* alpha-silicon nitride, biaxially strained by +3% in the (0001) plane: GFN1-xTB (tight binding) (remark: doubtful) hole conductivity effective mass (directional harmonic mean) 2.592 m_0
* GeBi$_{2}$Sb$_{2}$Te$_{7}$ (P3m1, #156), +2% equibiaxial strain in (0001), other strain components zero: DFT-LDA (remark: doubtful: the gap is so narrow that the bands may be inverted) hole conductivity effective mass (directional harmonic mean) 0.074 m_0
* PF$_{4}$Cl (P4/nmm, #129): DFT (PBE) (remark: doubtful) hole conductivity effective mass (directional harmonic mean) 4.481 m_0
* Pb$_{3}$ZrTi$_{2}$O$_{9}$ (P4mm, #99): DFT (PBEsol) hole conductivity effective mass (directional harmonic mean) 0.498 m_0